DFT results

compound & symmetry & case & method & remark & result \\
\hline
β-WB & Cmcm & - & r²SCAN + Boltzmann transport & this method missed its lab check & electrical resistivity due to phonon scattering at 373 K, current along a 21.6 uOhm cm; electron-phonon resistivity at 373 K along [010] 16.1 uOhm cm; ρ_c(373 K), phonon-limited 14.7 uOhm cm; average electrical resistivity over crystal directions at 373 K, phonon scattering only 17.0 uOhm cm \\
epsilon-Cu3Sn & Pmmn & with lattice parameters ordered a < b & RPBE + Boltzmann transport & the same calculation in r2SCAN missed its lab check & electrical resistivity due to phonon scattering at 373 K, current along a 8.35 uOhm cm; electron-phonon resistivity at 373 K along [010] 9.62 uOhm cm; ρ_c(373 K), phonon-limited 10.4 uOhm cm; average electrical resistivity over crystal directions at 373 K, phonon scattering only 9.38 uOhm cm \\
Ta2Be & I4/mcm & - & PBEsol + Boltzmann transport & the same calculation in r2SCAN missed its lab check; the mean free path is too short for Boltzmann transport to be reliable & electrical resistivity due to phonon scattering at 373 K, current along a 55.2 uOhm cm; ρ_c(373 K), phonon-limited 31.8 uOhm cm; average electrical resistivity over crystal directions at 373 K, phonon scattering only 44.3 uOhm cm \\
Sc2RuIn & P4/mmm & - & PBEsol + Boltzmann transport & the same calculation in r2SCAN missed its lab check & electrical resistivity due to phonon scattering at 373 K, current along a 22.0 uOhm cm; ρ_c(373 K), phonon-limited 12.4 uOhm cm; average electrical resistivity over crystal directions at 373 K, phonon scattering only 17.5 uOhm cm \\